First-principles data

At the DFT (LDA) level, the (111) surface of AuCu3-type YIn3 in Pm-3m (10.5 Å film) (remark: doubtful) shows a near-Fermi-level density of states (DOS, window half-width ≈ 0.2 eV) of 0.547 states/eV per atom.

According to DFT-r2SCAN, the (100) surface of SrCu₂Sb₂ in P4/nmm (slab thickness = 4.5 Å) has an electron work function of 3.92 eV.

At the DFT-r2SCAN level, a sheet of InGaS₂ in P3m1 (1-layer) shows a theoretical energy band gap of 2.47 eV.

At the DFT-PBEsol level, the (11-20) surface of calcium zirconium trioxide (CaZrO₃) in P3m1 (slab thickness = 5.3 Å) shows a CBM depth below vacuum of 1.61 eV.